Computed values

* tetragonal B4C4LaSc (P4/m): MS2 electronic density of states near the Fermi level (within about 0.2 eV) 0.196 states/eV per atom
* α-BMo, under biaxial strain of +2% in the (100) plane: DFT (PBEsol) electronic density of states near the Fermi level (within about 0.2 eV) 0.352 states/eV per atom, E_strain 15.72 meV/atom, average of the two in-plane principal stresses (tension taken as positive) 12.06 GPa